1. aqueous [Ir(OH)6]²⁻, octahedral, doublet: ωB97M-V/SMD//B3LYP-D4 with no outer waters net atomic charge of iridium from intrinsic atomic orbitals 1.68 e, IAO charge per coordinated OH group (avg.) -0.61 e, intrinsic atomic orbital (IAO) charge of the most positive hydrogen 0.369 e, Ir spin population 0.78
2. aqueous [Ir(OH)3(H2O)3]⁺, octahedral, doublet: ωB97M-V/SMD//B3LYP-D4 with no outer waters net atomic charge of iridium from intrinsic atomic orbitals 1.69 e, IAO charge per coordinated OH group (avg.) -0.47 e, IAO charge per coordinated H2O (avg.) 0.24 e, intrinsic atomic orbital (IAO) charge of the most positive hydrogen 0.456 e, Ir spin population 0.68